triclinic Li₂CaMgBr₄Cl₂ (P1) (+2% [010] uniaxial strain, lateral dimensions fixed) was studied in DFT (PBEsol), where its lowest q = 0 optical phonon frequency ν_opt (minus sign if imaginary) equals 54.10 cm-1, its average electronic part of the relative permittivity equals 3.303 and its directionally averaged long-wavelength refractive index equals 1.817. Within DFT (PBEsol), tetragonal ZnAl₂Se₄ (zinc aluminum selenide) (I4̄2m) is found to have a lowest q = 0 optical phonon frequency ν_opt (minus sign if imaginary) of 84.47 cm-1, an average lattice thermal conductivity at 300 K of 8.199 W/(m K), a κ_L perpendicular to c at 300 K of 8.776 W/(m K), a c-axis phonon thermal conductivity κ_ph at T = 300 K of 7.045 W/(m K) and an average κ_L at 300 K (isotopically pure) of 8.546 W/(m K).